When the reactant complex of the gas-phase protolysis MoBr4 + H2O2 → Mo(OOH)Br3 + HBr (triplet) is calculated with ωB97X-D3(BJ), the ΔS(298 K, 1 bar) relative to separated reactants is -147.4 J/(mol K), the Hirshfeld charge of the first reactant fragment is -0.11 e and the summed atomic spin populations Σρ_spin of the reactant 1 fragment is 1.97.
We ran ωB97X-D3(BJ) on the exit-channel complex of the gas-phase ReF6 + Al(CH3)2Cl → ReClF5 + Al(CH3)2F ligand exchange (doublet) and found that its ΔS(298 K, 1 bar) relative to separated reactants is -186.4 J/(mol K), its d(F–Al) of the additional bond between the reactants is 1.83 Å, its F-Al Mayer bond order (extra bond between the reactants) is 0.54, its Hirshfeld charge of the first reactant fragment is -0.11 e and its summed atomic spin populations Σρ_spin of the reactant 1 fragment is 0.90.
We ran ωB97X-D3(BJ) on the reactant complex of the gas-phase oxidative addition Ru(chd)(CO)2 + PH3 → RuH(PH2)(chd)(CO)2 (singlet; chd: 1,3-cyclohexadiene) and found that its ΔS(298 K, 1 bar) relative to separated reactants is -158.4 J/(mol K) and its Hirshfeld charge of the first reactant fragment is -0.14 e.
We ran ωB97X-D3(BJ) on the reactant complex of the gas-phase ligand exchange Ir(acac)3 + AlH3 → IrH(acac)2 + AlH2(acac) (singlet; acac: acetylacetonate) and found that its ΔS(298 K, 1 bar) relative to separated reactants is -144.3 J/(mol K) and its Hirshfeld charge of the first reactant fragment is 0.36 e.
When the reactant complex of the gas-phase ligand exchange PtF6 + SiH2Cl2 → PtHF5 + SiHCl2F (triplet) is calculated with ωB97X-D3(BJ), the ΔS(298 K, 1 bar) relative to separated reactants is -120.3 J/(mol K), the Hirshfeld charge of the first reactant fragment is 0.04 e and the summed atomic spin populations Σρ_spin of the reactant 1 fragment is 1.99.
When the prereaction complex for gas-phase formation of PtHBrCl2(CO) from PtCl2(CO) and HBr by oxidative addition (OA) (singlet) is calculated with ωB97X-D3(BJ), the ΔS(298 K, 1 bar) relative to separated reactants is -138.3 J/(mol K) and the Hirshfeld charge of the first reactant fragment is -0.26 e.
We ran ωB97X-D3(BJ) on an intermediate in the gas-phase ligand-exchange reaction Ti(CH3)Cl3 + AlH(CH3)2 → TiH(CH3)Cl2 + Al(CH3)2Cl (singlet, with both the old and the new bonds) and found that its ΔS(298 K, 1 bar) relative to separated reactants is -174.5 J/(mol K), its d(Ti–Al) of the additional bond between the reactants is 2.98 Å, its Ti-Al Mayer bond order (extra bond between the reactants) is 0.22 and its Hirshfeld charge of the first reactant fragment is -0.02 e.
We ran ωB97X-D3(BJ) on the product complex of the gas-phase protolysis Ru(CH2CHCH2)2(cod) + HCl → Ru(CH2CHCH2)(cod)Cl + CH3CHCH2 (singlet; cod: 1,5-cyclooctadiene) and found that its ΔS(298 K, 1 bar) relative to separated reactants is -127.3 J/(mol K) and its Hirshfeld charge of the first reactant fragment is 0.28 e.
We ran ωB97X-D3(BJ) on the pre-reactive complex for gas-phase ligand exchange between W(CH3)2F4 and Al(CH3)3 to form W(CH3)3F3 and Al(CH3)2F (singlet) and found that its ΔS(298 K, 1 bar) relative to separated reactants is -169.9 J/(mol K) and its Hirshfeld charge of the first reactant fragment is 0.29 e.
When the reactant complex of the gas-phase oxidative addition NbHCp2 + HCl → NbH2Cp2Cl (triplet) is calculated with ωB97X-D3(BJ), the ΔS(298 K, 1 bar) relative to separated reactants is -119.2 J/(mol K), the Hirshfeld charge of the first reactant fragment is 0.12 e and the summed atomic spin populations Σρ_spin of the reactant 1 fragment is 1.96.
We ran ωB97X-D3(BJ) on the reactant complex of the gas-phase abstraction Cu(P(CH3)3)Cp + CH3 → Cu(P(CH2)(CH3)2)Cp + CH4 (doublet) and found that its ΔS(298 K, 1 bar) relative to separated reactants is -109.9 J/(mol K), its Hirshfeld charge of the first reactant fragment is -0.01 e and its summed atomic spin populations Σρ_spin of the reactant 1 fragment is 0.04.
When the pre-reaction complex of the gas-phase protolysis Ni(OH)Cl + H2O → Ni(OH)2 + HCl (triplet) is calculated with ωB97X-D3(BJ), the ΔS(298 K, 1 bar) relative to separated reactants is -129.6 J/(mol K), the Hirshfeld charge of the first reactant fragment is -0.21 e and the summed atomic spin populations Σρ_spin of the reactant 1 fragment is 1.95.
We ran ωB97X-D3(BJ) on the product complex of the gas-phase ligand exchange RhHCl2 + BH3 → RhH2Cl + BH2Cl (triplet) and found that its ΔS(298 K, 1 bar) relative to separated reactants is -145.9 J/(mol K), its d(Rh–B) of the additional bond between the reactants is 2.12 Å, its Rh-B Mayer bond order (extra bond between the reactants) is 0.45, its d(Rh–H) of the additional bond between the reactants is 1.99 Å, its Rh-H Mayer bond order (extra bond between the reactants) is 0.22 and its Hirshfeld charge of the first reactant fragment is 0.11 e.
We ran ωB97X-D3(BJ) on the exit-channel complex of the gas-phase MoH3Cl2 + SiH4 → MoH4Cl + SiH3Cl ligand exchange (doublet) and found that its ΔS(298 K, 1 bar) relative to separated reactants is -141.0 J/(mol K), its d(Mo–Si) of the additional bond between the reactants is 2.47 Å, its Mo-Si Mayer bond order (extra bond between the reactants) is 0.67, its d(Mo–H) of the shorter extra bond linking the two reactants is 1.89 Å, its Mayer bond order of the shorter additional Mo-H bond between the two reactants is 0.30 and its Mo···H separation in the longer of the additional bonds joining the reactants is 2.19 Å.
When the pre-reactive complex for gas-phase ligand exchange between IrCl3 and SiH2I2 to form IrCl2I and SiH2ClI (triplet) is calculated with ωB97X-D3(BJ), the ΔS(298 K, 1 bar) relative to separated reactants is -182.4 J/(mol K), the d(Ir–Si) of the additional bond between the reactants is 2.34 Å, the Ir-Si Mayer bond order (extra bond between the reactants) is 0.63, the d(Ir–H) of the additional bond between the reactants is 1.66 Å, the Ir-H Mayer bond order (extra bond between the reactants) is 0.48 and the Hirshfeld charge of the first reactant fragment is -0.35 e.
When an intermediate of the gas-phase ligand exchange RhCl(PF3)2 + Al(C2H5)3 → Rh(C2H5)(PF3)2 + Al(C2H5)2Cl (singlet, with both the old and the new bonds) is calculated with ωB97X-D3(BJ), the ΔS(298 K, 1 bar) relative to separated reactants is -209.5 J/(mol K), the d(Rh–Al) of the additional bond between the reactants is 2.65 Å, the Rh-Al Mayer bond order (extra bond between the reactants) is 0.25 and the Hirshfeld charge of the first reactant fragment is 0.06 e.